Crystal & Symmetry & System & Functional & Remark & Result \\
\hline
gas-phase reaction AlEt2Cl + HF → AlEt2F + HCl & - & - & ωB97M-V//PBE0-D3(BJ) & not checked against measurements; the saddle lies below the separated products; the reactants first form a complex; the barrier from the reactants' complex may be much higher & activation enthalpy at 298 K (one step, from separated reactants) -38.9 kJ/mol; Gibbs energy of activation at 298 K and 1 bar (one step, from separated reactants) 6 kJ/mol; Gibbs energy of activation at 500 K and 1 bar (one step, from separated reactants) 37 kJ/mol; Gibbs energy of activation at 700 K and 1 bar (one step, from separated reactants) 68 kJ/mol \\
amorphous oxide with a metal composition of In:Ga:Zn = 10:1:1 & - & O atom (bonded to 3 In and 1 Zn at 1.98 to 2.22 Å), defect-free, quenched sample 3 & HSE06 on r2SCAN geometries & such values missed their lab check; a learned potential made the glass; the sign means little, as η is near 1 & quadrupole coupling C_Q of ¹⁷O -1.34 MHz \\
amorphous Ga2O3 & - & O atom (bonded to 3 Ga; 3.54 Å from the defect) at an O vacancy (charge +2; the missing O was bonded to 3 Ga; nearest metals Ga at 2.0 Å, Ga at 2.1 Å, Ga at 2.7 Å, Ga at 3.0 Å and Ga at 3.0 Å) & LAK on r2SCAN geometries & such values missed their lab check; a learned potential made the glass & quadrupole coupling C_Q of ¹⁷O 5.54 MHz \\
reaction cyclo[C(CH2CH3)CH2CH2CHCH]* → EtCpH* + H* on Co(0001) & - & EtCpH: 1-ethylcyclopentadiene & r2SCAN+rVV10//rev-vdW-DF2 & not checked against measurements & reaction energy (each species adsorbed separately) -0.43 eV \\
the reaction AlH(EtCp)* → Al(EtCp)* + H* on Al/Ir-terminated IrAl(110) & - & - & r2SCAN+rVV10//rev-vdW-DF2 & the same calculation in rev-vdW-DF2 missed its lab check; DFT didn't follow the whole path & activation barrier from the adsorbed reactant 0.69 eV \\
neutral complex [NbO(H$_2$PO$_4$)(OH)$_2$(H$_2$O)$_2$] in water & - & distorted octahedral, singlet, ligand bound by 1 phosphoryl O, protonated at phosphoryl O ×2; ligand, in any protonation state: phosphate & B3LYP-D4/C-PCM with no outer waters & - & bond length from Nb to the ligand's phosphoryl O 2.081 Å; bond length from Nb to oxo 1.729 Å; shortest bond length from Nb to hydroxide 1.929 Å; longest bond length from Nb to hydroxide 1.960 Å; shortest bond length from Nb to water 2.238 Å; longest bond length from Nb to water 2.451 Å \\
β-trisilicon tetranitride & - & germanium dopant on a silicon site, net spin 1 μB at charge -1 and 0 μB at charge -2 & r²SCAN & one charge is never the lowest (negative U); it has rearranged away from the named sites; one vibration describes it poorly; such barriers missed their lab check, and real ones can be far lower & classical capture barrier from the configuration-coordinate curves (electron capture at charge -1) 0.80 eV; Marcus capture barrier (electron capture at charge -1) 0.01 eV; Marcus capture barrier (hole capture at charge -2) 0.10 eV \\
gaseous Rh(EtCp) & - & name: (ethylcyclopentadienyl)rhodium & r2SCAN-D4//ωB97X-D3(BJ) & not checked against measurements & vertical ionization energy 6.36 eV; adiabatic ionization energy 6.17 eV; vertical electron affinity 0.76 eV; adiabatic electron affinity 0.79 eV; anion vertical detachment energy 0.84 eV \\
amorphous In-Ga oxide (In:Ga = 3:1) & - & In atom (neighbours O at 2.17, 2.17, 2.23, 2.24, 2.27 and 2.62 Å; H at 2.00 Å; nearest metal In at 3.29 Å; 2.0 Å from the defect) at an O vacancy holding one H (charge +1; as H on metal; the missing O was bonded to 3 In; nearest metals In at 2.0 Å, In at 2.1 Å, In at 2.2 Å, In at 3.7 Å and In at 3.7 Å) & r²SCAN & not checked against measurements; a learned potential made the glass; without the cell's charged background, about 0.2 eV higher per unit of positive charge; with the core hole its sign may differ & initial-state In 1s binding-energy shift (relative to its element's mean in the defect-free film) 0.49 eV; initial-state In 1s binding-energy shift (relative to the same atom without the defect) 0.66 eV \\
bare Ru(0001) & - & dicarbonyl(cyclopentadienyl)(ethyl)ruthenium adsorbed on a full inhibitor layer of bis(dimethylamino)dimethylsilane (bound by SiMe2(NMe2)2 → SiC6H17N2* + ½ H2; 1.9 per nm²), less one molecule per cell,, 1.57 nm² cell, gas at 10 Pa & transition-state theory on r2SCAN+rVV10 & not checked against measurements; with estimated vibrations & log10 of the equilibrium fractional coverage by the intact molecule, ignoring reactions (250 °C) 0.0 \\
initially bare Cu(111), after adsorbing 18.2 F per nm² & - & 0.66 nm² cell & rev-vdW-DF2//r2SCAN+rVV10 & a rebuilt layer, which a real surface needn't reach; r2SCAN+rVV10 missed its lab check on level shifts & work function 6.86 eV; change in work function from the unmodified surface 1.80 eV \\
amorphous SiO$_2$ surface with an OH density of 4.1 nm⁻² & - & reaction C6H4N3* + H2 → benzotriazole + H* at a full inhibitor layer of benzotriazole (bound by benzotriazole + OH* → C6H4N3* + H2O; 2.1 per nm²), 1.45 nm² cell & optB88-vdW//r2SCAN+rVV10 & r2SCAN+rVV10 missed its lab check on layers' densities and losses; one patch of a glass that a learned potential made; the slab has a lower form & activation barrier (from the adsorbed state) 1.69 eV; transition-state energy (relative to the separated reactants) 1.57 eV; reaction energy (from the separated reactants to the adsorbed products) 0.13 eV; reaction energy (from the separated reactants to the separated products) 1.16 eV; desorption energy of the gaseous product 1.02 eV \\
gas-phase ion-pair formation e⁻ + Si2H5(NiPr2) → SiH3SiHN(CH(CH3)2)2⁺ + H⁻ + e⁻ & - & parent molecule: (diisopropylamino)disilane & ωB97M-V//ωB97X-D3(BJ) & not checked against measurements & thermochemical threshold energy at 0 K 8.61 eV \\
antipolar orthorhombic (Pbca) HfO2 with Al on 6.25% of the cation sites and compensating vacancies on 1.56% of the O sites & - & clamped to the polar phase's (001) plane at -1% biaxial strain, in its own lowest orientation, one quasi-random Hf30Al2O63 cell & HSE06 on r2SCAN+rVV10 geometries & not checked against measurements & energy relative to the polar Pca21 film -2.0 meV per formula unit \\
gaseous HfPh(OMe)3 & - & name: trimethoxo(phenyl)hafnium & ωB97M-V without VV10//ωB97X-D3(BJ) & - & dipole moment 2.08 D \\
bare MgO(100) surface & - & surface O atom (bonded to 4 Mg, and to Zr of the adsorbate; 0.4 Å above the adsorbate-free surface's top heavy atom) beside intact adsorbed Zr(NEtMe)4, coverage 0.71 per nm² & r2SCAN ΔSCF on r2SCAN+rVV10 geometries & its lab check passed, but had no case like this & core-level O 1s binding energy (from the vacuum level of the adsorbate-free surface, calibrated to one measured line) 533.98 eV; core-level O 1s binding-energy shift (relative to the substrate's own line) 0.11 eV; initial-state part of the O 1s shift (relative to the substrate's own line) 0.76 eV; final-state (screening) part of the O 1s shift (relative to the substrate's own line) -0.65 eV \\
D023 zirconium trialuminide & - & r2SCAN structure & r2SCAN + Boltzmann transport with a constant mean free path & this method missed its lab check; a component's sign depends on the scattering that is assumed & ordinary weak-field Hall coefficient at 295 K (negative if electron-like) (field along a) -2.10 ×10⁻¹⁰ m³/C; ordinary weak-field Hall coefficient at 295 K (negative if electron-like) (field along c) 1.19 ×10⁻¹⁰ m³/C; ordinary weak-field Hall coefficient at 295 K (negative if electron-like) (averaged over directions) -1.00 ×10⁻¹⁰ m³/C \\
dissociation of TiH$_2$Cl⁻ into TiHCl⁻ and H in the gas phase & - & - & ωB97M-V//ωB97X-D3(BJ) & not checked against measurements; a ground state's spin is unsure & dissociation energy at 0 K 3.19 eV \\
diamond cubic elemental silicon & Fd$\bar{3}$m & pair made of gold at a substitutional site and interstitial fluorine, charge -1, spin 1/2, about Cs symmetry, nucleus: Si with 3 Si at 2.32 to 2.36 Å and 1 Au at 2.43 Å, with the most spin & PBEsol on HSE06 geometries & a mean over unlike nuclei or directions; sensitive to the k-mesh & net spin on the atom (in its Voronoi cell) 0.168 electrons \\
the gas-phase dissociative ionization e⁻ + Ga(SMe)3 → Ga(SMe)2 + SMe⁺ + 2 e⁻ & - & - & ωB97M-V//ωB97X-D3(BJ) & not checked against measurements & thermochemical threshold energy at 0 K 12.53 eV \\
HfO2 & Pca21 & Pd on Hf's site & HSE & - & distance from the Pd atom to its nearest neighbour, O (charge -1) 2.01 Å; displacement of the Pd atom from the lattice site (charge -1) 0.28 Å; distance from the Pd atom to its nearest neighbour, O (charge -2) 2.13 Å; displacement of the Pd atom from the lattice site (charge -2) 0.26 Å; distance from the Pd atom to its nearest neighbour, O (charge -3) 2.11 Å; displacement of the Pd atom from the lattice site (charge -3) 0.41 Å \\
reaction of HCl with Ga(OH)$_2$(H$_2$O)–PH$_2$ (model compound for GaP) that cleaves the Ga–P linkage in aqueous solution & - & 3 further explicit waters, etchant at 1 mol/L, its parts already together, a path on which the metal first binds the new group & ωB97M-V/SMD//B3LYP-D4 & this method missed its lab check; the metal has fewer neighbors than in many solids, so may react far more easily than its film; the metal may hold too few waters; ωB97M-V's barriers on metals are below measured ones & gas-phase electronic part of the Gibbs energy barrier at 25 °C 90.4 kJ/mol; continuum solvation part of the Gibbs energy barrier at 25 °C -11.9 kJ/mol; zero-point part of the Gibbs energy barrier at 25 °C -9.7 kJ/mol; thermal enthalpy part of the Gibbs energy barrier at 25 °C -3.5 kJ/mol; entropic (-TΔS) part of the Gibbs energy barrier at 25 °C 8.3 kJ/mol \\
O$_2$ on Ge(100)-(2×1) with each dimer atom capped by a single Cl & - & coverage 0.78 per nm², intact & HSE06-D3//r2SCAN+rVV10 & not checked against measurements; distant slab atoms move, so it may depend on the cell's size; at best metastable, as a reacted form is lower in r2SCAN+rVV10; a bond of the surface opens & adsorption energy (negative if bound) -0.02 eV \\
adsorbed BH$_2$N(C(CH$_3$)(NCH$_3$))(CH$_3$) on the (111) surface of rhodium & - & - & detailed balance with unit sticking on RPBE//rev-vdW-DF2 & the same calculation in rev-vdW-DF2 missed its lab check on binding energies & log10 of the desorption rate constant in s⁻¹ (200 °C) 9.5; log10 of the desorption rate constant in s⁻¹ (300 °C) 11.2; log10 of the desorption rate constant in s⁻¹ (400 °C) 12.4 \\